When the transformation of Si(OH)₂(NH₂)(N(SiH₃)₂) into SiF(OH)₂(NH₂) and SiH₃(NHSiH₃) by reaction with HF under aqueous conditions (un-ionized molecules at 1 M in pure water, without explicit solvation) is calculated with ωB97M-V/SMD//B3LYP-D4 (remark: checked against only a few measurements; the continuum hydrates HF too weakly), the ΔrG(25 °C) is -78.3 kJ mol⁻¹ and the electronic reaction energy ΔE is -65.5 kJ mol⁻¹.

We ran LC-ωPBE-D3(BJ)/SMD//B3LYP-D4 on the aqueous reaction H3PO4 + Zr(OH)3(OSi(OH)3) → Si(OH)3(OP(O)(OH)2) + Zr(OH)4 (un-ionized molecules at 1 M in pure water, without explicit solvation) (remark: checked against only a few measurements) and found that its ΔrG(25 °C) is 20.5 kJ mol⁻¹.

When the aqueous reaction HF + H16Si10 (SMILES [SiH2]1[SiH]2[SiH2][SiH]3[SiH2][SiH]1[SiH2][SiH]([SiH2]2)[SiH2]3) → H15FSi10 (SMILES F[Si]12[SiH2][SiH]3[SiH2][SiH]([SiH2][SiH]([SiH2]3)[SiH2]1)[SiH2]2) + H2 (un-ionized molecules at 1 M in pure water, without explicit solvation) is calculated with LC-ωPBE-D3(BJ)/SMD//B3LYP-D4 (remark: checked against only a few measurements; the continuum hydrates HF too weakly), the ΔrG(25 °C) is -63.1 kJ mol⁻¹.

When the formation of Hf(OH)₃(OC(O)(CH₃)) and Hf(OH)₄ from Hf(OH)₃(OHf(OH)₃) and CH₃COOH in water (un-ionized molecules at 1 M in pure water, without explicit solvation) is calculated with ωB97M-V/C-PCM//B3LYP-D4 (remark: checked against only a few measurements), the ΔrG(25 °C) is 8.2 kJ mol⁻¹.